When the Nb_Ta[0] defect (next to 8 W) in Nb1 Ta3 W8 [P3m1] (36-atom cell, from the pure elements) is calculated with HSE06 (remark: doubtful: it includes the strain energy of another functional's geometry), the formation energy is 0.08 eV. We ran HSE06 on the Va_Au[0] defect in Au1 Ga1 O1 Y4 [P2₁/m] (28-atom cell, from the pure elements) (remark: doubtful: it includes the strain energy of another functional's geometry) and found that its formation energy is 3.13 eV. When the Cu_Ge[0] defect in Cu2 Ge1 S1 Te2 [Cm] (30-atom cell, from the pure elements) is calculated with HSE06 (remark: doubtful: it includes the strain energy of another functional's geometry), the formation energy is 0.73 eV. We ran r2SCAN+D4 on a neutral Ga-on-Sb antisite (next to 1 Ga and 3 In) in In3Ga3As4Sb2 [Pm] (24-atom cell, from the pure elements) (remark: doubtful: it includes the strain energy of another functional's geometry) and found that its formation energy is 1.06 eV. We ran HSE06 on the Va_Te[0] defect (site 1 of 4) in Te12 Th7 [P6̄] (38-atom cell, Te-rich) (remark: doubtful: it includes the strain energy of another functional's geometry) and found that its formation energy is 2.92 eV. We ran PBEsol on the Va_O[0] defect (site 1 of 4) in Cu1 O7 P2 Pd1 [C2] (33-atom cell, from the pure elements) (remark: not the ground state) and found that its formation energy is 3.59 eV. When a neutral Ni interstitial in Y5Ni2Bi [Fmmm] (32-atom cell, from the pure elements) is calculated with vdW-DF2 (remark: doubtful: it includes the strain energy of another functional's geometry), the formation energy is 0.32 eV. We ran BEEF-vdW on the Va_Sr[0] defect in As1 Cu4 Sb3 Sr2 [P4̄m2] (30-atom cell, from the pure elements) (remark: doubtful: it includes the strain energy of another functional's geometry) and found that its formation energy is 3.03 eV. When the Ge_Sn[0] defect (site 3 of 3) in Ge1 Sn1 Te2 [C2] (36-atom cell, from the pure elements) is calculated with r2SCAN+SOC (remark: doubtful: it includes the strain energy of another functional's geometry), the formation energy is 0.49 eV. When a neutral Cs vacancy in CsKNa2Te2 [P4mm] (24-atom cell, from the pure elements) is calculated with LDA (remark: doubtful: it includes the strain energy of another functional's geometry), the formation energy is 3.13 eV. We ran optB88-vdW on a neutral Ta vacancy in TaMoS4 [P1] (36-atom cell, from the pure elements) (remark: doubtful: it includes the strain energy of another functional's geometry) and found that its formation energy is 6.84 eV. When the Va_Cu[0] defect in Al1 Cu1 Pd1 Zn1 [P4mm] (32-atom cell, from the pure elements) is calculated with r2SCAN, the formation energy is 0.58 eV. We ran HSE06 on a neutral F vacancy in Cs3RhF6 [R-3] (30-atom cell, from the pure elements) (remark: doubtful: it includes the strain energy of another functional's geometry) and found that its formation energy is 4.14 eV. When the Va_K[0] defect in As1 K2 Li1 [Cmcm] (32-atom cell, from the pure elements) is calculated with PBEsol, the formation energy is 1.50 eV. We ran PBEsol on the Scᵢ[0] defect in In2 N8 Sc3 Y3 [Pm] (32-atom cell, from the pure elements) and found that its formation energy is 4.41 eV. When a neutral O interstitial in Sr2ScRuO6 [C2/m] (30-atom cell, from the pure elements) is calculated with HSE06 (remark: not the ground state; doubtful: it includes the strain energy of another functional's geometry), the formation energy is 1.63 eV.